Ta2Hf5 (#139) by LAK → near-Fermi-level density of states (DOS, window half-width ≈ 0.2 eV) 1.316 states/eV per atom
Ga4AlAs2Bi3 (#44), using the Ga4AlAs2Sb3 cell parameters by r2SCAN → near-Fermi-level density of states (DOS, window half-width ≈ 0.2 eV) 0.013 states/eV per atom
MgCoNi2C (P4/mmm) by SCAN → near-Fermi-level density of states (DOS, window half-width ≈ 0.2 eV) 0.617 states/eV per atom
Sc4Zn3Si (#166) by HSE06 → near-Fermi-level density of states (DOS, window half-width ≈ 0.2 eV) 0.470 states/eV per atom
SbTe5 (P2/m), +3% biaxial strain in the (001) plane, other dimensions held by OFR2 → near-Fermi-level density of states (DOS, window half-width ≈ 0.2 eV) 0.477 states/eV per atom, energy relative to the unstrained structure 14.13 meV/atom, average in-plane stress (σxx + σyy)/2 (tensile > 0) 2.205 GPa
LiRh2NiC (#123), using the MgRh2NiC cell parameters by r2SCAN → near-Fermi-level density of states (DOS, window half-width ≈ 0.2 eV) 0.545 states/eV per atom, DOS spin polarization near EF -57.03 %, maximum site-projected spin moment 0.424 Bohr magnetons
Pd (#225) by r2SCAN → near-Fermi-level density of states (DOS, window half-width ≈ 0.2 eV) 2.146 states/eV per atom, mean Fermi velocity ⟨vF⟩ 2.937 10⁵ m/s, directionally averaged bare plasma frequency 7.304 eV, direction-averaged resistivity scaling figure of merit (ρ0λ) 4.455 10⁻¹⁶ Ω m² [measured: plasma energy 5.67 eV (from infrared Drude fit, optical)]
Ta5Ru (#65), +1.5% [100] uniaxial strain by r2SCAN → near-Fermi-level density of states (DOS, window half-width ≈ 0.2 eV) 0.745 states/eV per atom, energy relative to the unstrained structure 2.109 meV/atom, longitudinal stress in uniaxial tension (+) or compression (−) 3.050 GPa
TaBS (R-3m) by rVV10 → near-Fermi-level density of states (DOS, window half-width ≈ 0.2 eV) 0.174 states/eV per atom, Hill shear modulus 51.03 GPa, Young's modulus (Voigt–Reuss–Hill average) 127.6 GPa, elastic stiffness c11 302.6 GPa, elastic stiffness c12 73.04 GPa, elastic stiffness c13 21.66 GPa
HfNi4 (#87), using the TaNi4 cell parameters by r2SCAN → near-Fermi-level density of states (DOS, window half-width ≈ 0.2 eV) 0.996 states/eV per atom
LaPt5Al2 (#139) by optB88-vdW → near-Fermi-level density of states (DOS, window half-width ≈ 0.2 eV) 0.307 states/eV per atom
Ta2RuRh (#225) by HSE06 → near-Fermi-level density of states (DOS, window half-width ≈ 0.2 eV) 0.948 states/eV per atom, mean Fermi velocity ⟨vF⟩ 4.273 10⁵ m/s
Hf4Nb4InSn (#65) by HSE12s → near-Fermi-level density of states (DOS, window half-width ≈ 0.2 eV) 0.691 states/eV per atom
TaNi6In (#123) by rev-vdW-DF2 → near-Fermi-level density of states (DOS, window half-width ≈ 0.2 eV) 0.181 states/eV per atom
MgCuGa (#107) by r2SCAN → near-Fermi-level density of states (DOS, window half-width ≈ 0.2 eV) 0.284 states/eV per atom, mean Fermi velocity ⟨vF⟩ 10.52 10⁵ m/s, directionally averaged bare plasma frequency 7.850 eV, intraband plasma frequency ωp (E ∥ ab) 7.869 eV, c-axis Drude plasma frequency 7.811 eV, direction-averaged resistivity scaling figure of merit (ρ0λ) 9.645 10⁻¹⁶ Ω m²
Sc2HfCu (P4/mmm) by PBEsol → near-Fermi-level density of states (DOS, window half-width ≈ 0.2 eV) 1.018 states/eV per atom, mean Fermi velocity ⟨vF⟩ 2.798 10⁵ m/s